DFT results

Formula & Symmetry & Method & Direction-averaged plasma frequency [eV] \\
\hline
orthorhombic AlRe₃Ti₄ & Pmmm & r2SCAN, from the Fermi surface & 3.98 \\
Sc2InS & R-3m & r2SCAN, from the Fermi surface & 3.69 \\
orthorhombic FeMoSi & Pnma & r2SCAN, from the Fermi surface & 2.02 \\
tetragonal Au₄Ni₃ & I4/mmm & r2SCAN, from the Fermi surface & 4.97 \\
hexagonal ordered Hf₀.₇₅Zr₀.₂₅N & P6₃/mmc & r2SCAN, from the Fermi surface & 3.95 \\
tetragonal Pd₂Ca₃ & I4/mmm & r2SCAN+rVV10, from the Fermi surface & 3.93 \\
cubic SnCa₃ & Pm3̄m & r2SCAN, from the Fermi surface & 0.61 \\
AsTeSe3 & P21/m & r2SCAN+rVV10, from the Fermi surface & 2.13 \\